First-principles data

Crystal & Case & Method & Remark & Base-10 logarithm of the equilibrium fractional coverage of the intact adsorbate at 250 °C, without reactions \\
\hline
clean Cu(111) surface & tetrakis(dimethylamido)hafnium adsorbed on a full inhibitor layer of benzenethiol (bound by PhSH → C6H5S* + ½ H2; 5.4 per nm²), 1.48 nm² cell, gas at 10 Pa & transition-state theory on rev-vdW-DF2//r2SCAN+rVV10 & not checked against measurements; with estimated vibrations & -10.3 \\
a-SiO$_2$ with an OH site density of 4.1 sites/nm² & TiBr4 adsorbed, 1.45 nm² cell, gas at 10 Pa & transition-state theory on r2SCAN+rVV10 & not checked against measurements; one patch of a glass that a learned potential made; the reference surface relaxed to a lower form; the slab has a lower form & -7.0 \\